Calculated properties

1. gallium atom replacing tungsten in a free-standing 2H-WSe2 monolayer: HSE06 hybrid DFT (remark: the spin is unsure; such sites, shapes and spins missed their lab check) net spin magnetic moment (q = +1) 2 μ_B, net spin magnetic moment (q = 0) 3 μ_B, net spin magnetic moment (q = -1) 2 μ_B
2. near-interface N vacancy in Al2O3/Al0.25Ga0.75N(0001), interface 1: Al2O3 on the (0001) Ga-terminated face of Al0.25Ga0.75N, site 1.5 Å into the Al0.25Ga0.75N, 1 Al + 3 Ga bonded: HSE06 hybrid DFT (remark: one site in one model) net spin moment of the cell at charge -3 0.00 μ_B, shortest Al-Ga internuclear distance across the vacancy with the defect in charge state -3 2.58 Å
3. magnesium atom replacing molybdenum in a free-standing 2H-MoS2 monolayer: HSE06 hybrid DFT (remark: the spin is unsure; may be a broken-symmetry spin state; such sites, shapes and spins missed their lab check) net spin magnetic moment (q = 0) 0.0 μ_B, net spin magnetic moment (q = -1) 1 μ_B
4. S substituting for Se in free-standing monolayer GaSe: HSE06 hybrid DFT (remark: such sites, shapes and spins missed their lab check) net spin magnetic moment (q = -2) 0.0 μ_B, distance from S to the nearest Ga atom, charge state q = -2 2.33 Å, Bader charge of the S atom in charge state -2 -0.94 e
5. free-standing monolayer h-BN with a four-atom hole (one N and its three neighbours) whose 6 rim atoms each carry one H, in a periodic sheet of 74 atoms: r2SCAN+rVV10 net spin moment 0.00 μ_B, radius of the widest straight channel through the sheet (to the nuclei) 1.78 Å, out-of-plane buckling 1.87 Å, largest displacement of an atom as the defect relaxes 1.53 Å
6. an N vacancy near the interface of SiO2 on the polar faces of GaN, 1.3 Å into the GaN from interface 1, the Ga face, (0001), of GaN against SiO2, at a site bonded to 4 Ga: HSE06 hybrid DFT (remark: one site in one model) net spin moment of the cell at charge -3 0.00 μ_B, R_min(Ga-Ga) across the vacancy (charge -3) 2.40 Å
7. threefold-coordinated N with a dangling bond (bonded to two Ga and one Al) near SiO2/Al0.25Ga0.75N interfaces on polar Al0.25Ga0.75N faces, depth 1.1 Å in the Al0.25Ga0.75N, N-polar (000-1) face against SiO2, interface 2: HSE06 hybrid DFT (remark: one site in one model) net spin moment of the cell at charge -1 0.00 μ_B, N–Al bond length, the shortest bond of the N atom, in charge state -1 1.792 Å, intrinsic atomic orbital (IAO) partial charge of N in charge state -1 -0.99 e
8. isolated In adatom on an unsupported InSe monolayer: HSE06 hybrid DFT (remark: a carrier spreads over the cell; such sites, shapes and spins missed their lab check) net spin magnetic moment (q = 0) 1 μ_B
9. isolated O adatom on an unsupported MoSi2N4 monolayer: HSE06 hybrid DFT (remark: the spin is unsure; such sites, shapes and spins missed their lab check) net spin magnetic moment (q = 0) 0.0 μ_B
10. molybdenum atom replacing tellurium in a free-standing 2H-MoTe2 monolayer: HSE06 hybrid DFT (remark: the spin is unsure; may be a broken-symmetry spin state; such sites, shapes and spins missed their lab check) net spin magnetic moment (q = -2) 2 μ_B
11. vacancy on an inner site of N in free-standing monolayer WSi2N4: HSE06 hybrid DFT (remark: such sites, shapes and spins missed their lab check) net spin magnetic moment (q = +1) 0.0 μ_B, net spin magnetic moment (q = 0) 1 μ_B, net spin magnetic moment (q = -1) 2 μ_B, net spin magnetic moment (q = -2) 1 μ_B
12. an O vacancy with added 2 F near the interface of amorphous HfO2 on amorphous In3GaZn2O8, 0.1 Å into the amorphous HfO2 from interface 1: HSE06 hybrid DFT (remark: one site in one model) net spin moment of the cell at charge 0 0.00 μ_B